Simulation summary

ωB97M-V/SMD//B3LYP-D4 run on third intermediate in the aqueous oxidation of the Si-P bond of SiH2(OH)-PH2 (a cluster model of phosphorus-doped silicon) by H2SO5, 3 further explicit waters, etchant at 1 mol/L, its parts already together, multistep oxidation; at this point: adduct after the oxidant has split finished: Wiberg index of the scissile Si–P bond to the leaving group = 0.39, IAO charge on the central Si atom = 1.22 e, IAO atomic charge on the departing P atom = 0.72 e